Simulation summary

Within r2SCAN+rVV10, the reaction [C4H9S]* + AlHMe2 → Me* + [C4H9S]AlHMe (AlHMe2 = hydridodimethylaluminium) at a full inhibitor layer of butanethiol (bound by BuSH → C4H9S* + ½ H2; 5.6 per nm²) on bare TiN(100) (1.78 nm² cell) (remark: not checked against measurements; in the adsorbed product the ligand only bridges to the surface; other bonds change too; the reference layer relaxed to a lower form) is found to have a ΔEr for forming the adsorbed products from the non-interacting reactants of -0.01 eV.